First-principles data

With r²SCAN+rVV10, we obtain for the reaction La-O + NH3 → La-NH2 + H-O of one molecule with one La-O bond in non-crystalline LaAlO3 (at one 2.59 Å bond picked as typical, with the attacked La bonded to 7 O, and the leaving O to 1 Al and 3 La at angles of 92°, 99° and 102° to the bond, in the product) (remark: a learned potential made the glass; other bonds change too) a distance of the departing oxygen atom from the attacked lanthanum atom of 4.07 Å, a La–N distance (attacked atom to the molecule's N) of 2.57 Å, an interatomic distance between the reacting molecule's N and the migrating H of 5.33 Å and a leaving O–transferred H separation of 1.01 Å.
Calculations on the reaction La-O + H2O → La-OH + H-O of one molecule with one La-O bond in amorphous La2Si2O7 (at one 2.43 Å bond picked as typical, with the attacked La bonded to 8 O, and the leaving O to 1 Si and 2 La at angles of 108° and 157° to the bond, in the product) with r²SCAN+rVV10 (remark: a learned potential made the glass; other bonds change too) yield a distance of the departing oxygen atom from the attacked lanthanum atom of 4.03 Å, a La–O distance (attacked atom to the molecule's O) of 2.46 Å, an interatomic distance between the reacting molecule's O and the migrating H of 1.93 Å and a leaving O–transferred H separation of 0.99 Å.